When tetragonal La in I4/mmm is calculated with LDA, the DOS within ~0.4 eV of EF is 1.587 states/eV per atom and the highest Gamma-point phonon wavenumber of the calculated cell is 103.6 1/cm.

We ran LDA on orthorhombic MnSe in Cmcm (remark: not the ground state) and found that its DOS within ~0.4 eV of EF is 0.646 states/eV per atom, its spin polarization near EF is -2.49 % and its largest local magnetic moment (spin contribution) is 4.271 μ_B.

When orthorhombic CuCoCa₂N₂ in Pmmm is calculated with PBEsol, the DOS within ~0.4 eV of EF is 0.439 states/eV per atom and the largest local magnetic moment (spin contribution) is 0.848 μ_B.

When Mg4Ta2Pd3Ir3 in P4/mmm is calculated with rev-vdW-DF2, the DOS within ~0.4 eV of EF is 0.540 states/eV per atom.

When orthorhombic Al₃Ga₃N₅P in Pmm2 (-1.5% [010] uniaxial strain) is calculated with LDA, the DOS within ~0.4 eV of EF is 0.047 states/eV per atom.

When tetragonal NiCoCaSi₂ in I4̄ is calculated with r2SCAN, the DOS within ~0.4 eV of EF is 0.488 states/eV per atom, the spin polarization near EF is 7.71 % and the largest local magnetic moment (spin contribution) is 0.948 μ_B.

We ran PBEsol on orthorhombic ordered Ni₄Zn₂.₅Hg₀.₅Ge in Cmmm (under biaxial strain of +1.6% in the (001) plane) and found that its DOS within ~0.4 eV of EF is 0.490 states/eV per atom, its strain energy is 1.705 meV per atom and its average in-plane normal stress (+ tensile, − compressive) is 2.072 GPa.

We ran mTASK on rhombohedral Al₉Rh₅Cu in R3 (at 6 gigapascals) and found that its DOS within ~0.4 eV of EF is 0.364 states/eV per atom.

We ran HSE06 on tetragonal Mo₁₀B₄AsP in I422 (under uniaxial strain of +2% in the [100] direction, other dimensions fixed) and found that its DOS within ~0.4 eV of EF is 0.540 states/eV per atom, its strain energy is 7.437 meV per atom and its σ (uniaxial, tension positive) is 9.252 GPa.

When trigonal Mo₃TiS₆Te₂ in P3m1 (in the ZrMo₃S₆Te₂ lattice) is calculated with r2SCAN+D3(BJ), the DOS within ~0.4 eV of EF is 0.231 states/eV per atom.

We ran r2SCAN on orthorhombic IrTi₂WO₈ in Cmm2 and found that its DOS within ~0.4 eV of EF is 0.220 states/eV per atom.

We ran HSE06 on hexagonal Al₆CoGe₂ in P6̄2m (P6̄2m ordering, 42% unlike pairs) and found that its DOS within ~0.4 eV of EF is 0.274 states/eV per atom.

We ran vdW-DF3-opt1 on hexagonal Ta₆HfP₄ in P6̄m2 and found that its DOS within ~0.4 eV of EF is 0.663 states/eV per atom.

When monoclinic PtTiZr₂Se₈ in P2/m (at 2 gigapascals) is calculated with vdW-DF-cx (remark: doubtful: the average over energy may be far from the value at the Fermi level itself, and can even change the other way), the DOS within ~0.4 eV of EF is 0.249 states/eV per atom.

We ran r2SCAN+D3(BJ) on trigonal Nb₃TiS₄Se₄ in P3m1 (remark: doubtful) and found that its DOS within ~0.4 eV of EF is 0.367 states/eV per atom.

We ran HSE06 on CoIrAg14 in Cmmm and found that its DOS within ~0.4 eV of EF is 0.270 states/eV per atom, its spin polarization near EF is 0.03 % and its largest local magnetic moment (spin contribution) is 2.041 μ_B.

We ran r2SCAN on rhombohedral VMn₃Ag₃S₈ in R3̄m (under biaxial strain of +1.5% in the (0001) plane) and found that its DOS within ~0.4 eV of EF is 0.326 states/eV per atom, its spin polarization near EF is 98.42 % and its largest local magnetic moment (spin contribution) is 3.735 μ_B.

We ran LDA on trigonal Al₃B₃N₄As₂ in P3m1 and found that its DOS within ~0.4 eV of EF is 0.096 states/eV per atom.

We ran r2SCAN on CrRh2Pb in I4/mmm (+2% biaxial strain in the (001) plane, other dimensions held) and found that its DOS within ~0.4 eV of EF is 0.607 states/eV per atom, its largest local magnetic moment (spin contribution) is 3.478 μ_B, its strain energy is 12.83 meV per atom and its average in-plane normal stress (+ tensile, − compressive) is 6.244 GPa.

We ran r2SCAN on orthorhombic Bi₉Cd₄Sr₉ in Pbam (under biaxial strain of +2% in the (010) plane) and found that its DOS within ~0.4 eV of EF is 0.288 states/eV per atom, its strain energy is 5.223 meV per atom and its average in-plane normal stress (+ tensile, − compressive) is 1.140 GPa.

We ran PBEsol on rhombohedral Sb₄MnSe₈ in R3̄m (under biaxial strain of +2.4% in the (0001) plane) and found that its DOS within ~0.4 eV of EF is 0.416 states/eV per atom, its spin polarization near EF is 14.26 %, its largest local magnetic moment (spin contribution) is 3.749 μ_B, its strain energy is 7.136 meV per atom and its average in-plane normal stress (+ tensile, − compressive) is 1.891 GPa.

We ran PBEsol on GdAg2In in P4/mmm (P4/mmm order with 67% unlike pairs) and found that its DOS within ~0.4 eV of EF is 1.082 states/eV per atom, its spin polarization near EF is -44.40 %, its highest Gamma-point phonon wavenumber of the calculated cell is 141.8 1/cm, its largest local magnetic moment (spin contribution) is 7.147 μ_B and its relative energy vs. Fm3̄m ordering is 156.2 meV per atom.

When trigonal TiTa₂Sr₃O₉ in P3̄m1 (-0.8% [112̄0] uniaxial strain) is calculated with PBEsol+D3(BJ)-ATM, the DOS within ~0.4 eV of EF is 0.213 states/eV per atom, the strain energy is 0.570 meV per atom and the σ (uniaxial, tension positive) is -1.836 GPa.

When trigonal Al₂Co₃Mn in P3̄m1 (+3% [0001] uniaxial strain) is calculated with AM05, the DOS within ~0.4 eV of EF is 0.676 states/eV per atom, the spin polarization near EF is 51.08 % and the largest local magnetic moment (spin contribution) is 2.592 μ_B.

We ran r2SCAN on monoclinic ordered TiTa₀.₅Nb₀.₅Co₂Al₂ in Cm (under biaxial strain of -1.5% in the (001) plane) and found that its DOS within ~0.4 eV of EF is 0.557 states/eV per atom, its strain energy is 5.648 meV per atom and its average in-plane normal stress (+ tensile, − compressive) is -4.403 GPa.

When trigonal ordered Ga₂.₅Al₀.₅NSb₂ in P3m1 is calculated with LDA, the DOS within ~0.4 eV of EF is 0.152 states/eV per atom.

When monoclinic Fe₂Y₄Cd₃ in P2/m (non-spin-polarized) is calculated with HISS, the DOS within ~0.4 eV of EF is 0.466 states/eV per atom.

We ran r2SCAN on Ba6Zn2HgIn3 in Immm (+6.75% shear strain between [010] and [100]) and found that its DOS within ~0.4 eV of EF is 0.741 states/eV per atom, its strain energy is 10.09 meV per atom and its shear stress component is 1.300 GPa.

We ran LDA on NbMn8Co3 in P3m1 and found that its DOS within ~0.4 eV of EF is 1.391 states/eV per atom, its spin polarization near EF is 4.68 % and its largest local magnetic moment (spin contribution) is 1.050 μ_B.

We ran r2SCAN on AgTiSnS4 in Imma and found that its DOS within ~0.4 eV of EF is 0.306 states/eV per atom.

We ran PBEsol on tetragonal CrGeAl₂ in I4/mmm (at 15 gigapascals) and found that its DOS within ~0.4 eV of EF is 0.585 states/eV per atom, its largest local magnetic moment (spin contribution) is 1.579 μ_B, its magnetocrystalline anisotropy energy (MAE, easy axis positive) is 0.011 meV per atom, its magnetocrystalline anisotropy energy density (positive for an easy axis) is 0.141 MJ/m³ and its orbital magnetic moment of the most magnetic element is -0.017 μ_B.

When hexagonal Co₃Ta₂Si in P6₃/mmc is calculated with PBEsol, the DOS within ~0.4 eV of EF is 0.997 states/eV per atom, the shear modulus (VRH average) is 136.2 GPa, the polycrystalline Young's modulus (Hill) is 349.5 GPa, the elastic stiffness coefficient c11 is 482.1 GPa, the elastic stiffness coefficient c12 is 153.1 GPa and the elastic stiffness coefficient c13 is 161.6 GPa.